Calculated properties

We ran PET-OMat-S (machine-learned potential) on V$_{2}$B$_{3}$ (space group #63) (+3% [100] uniaxial strain) (remark: without LO-TO splitting) and found that its highest zone-center phonon is 928 cm⁻¹.
We ran PBEsol on TiAgZnSn (space group #99) and found that its density of states within about 0.2 eV of the Fermi level is 0.555 states/eV per atom, its mean Fermi velocity is 3.324 10⁵ m/s, its elastic constant C11 is 151.7 GPa, its elastic constant C12 is 71.35 GPa, its elastic constant C13 is 80.87 GPa and its elastic constant C33 is 129.1 GPa.
When InHgF$_{3}$ (space group #221) is calculated with LDA, the calculated smallest direct gap is 3.143 eV.
We ran r2SCAN+D3(BJ) on Hf$_{2}$TiSe$_{3}$Te$_{3}$ (space group #156) (under 1.5 GPa pressure) and found that its lattice constant a is 3.752 Å, its lattice constant c is 18.96 Å, its density is 7.360 g/cm³, its mean distance to the nearest neighbour is 2.710 Å, its shortest distance from Hf to its first shell of neighbours is 2.640 Å and its longest distance from Hf to its first shell of neighbours is 2.858 Å.
When ZrTiSe$_{2}$S$_{2}$ (space group #10) is calculated with HSE06+D3(BJ), the volume is 20.8 Å³ per atom.
We ran TM on ZrPtGe (space group F-43m) and found that its electron effective mass is 1.05 electron masses.
We ran AFQMC on BaS$_{3}$ (barium trisulfide) (space group #41) and found that its cohesive energy is 3.990 eV/atom.
When GeSiO4 (space group Cmmm) is calculated with PET-MAD-S 1.6 (machine-learned potential), the volume is 8.5 Å³ per atom.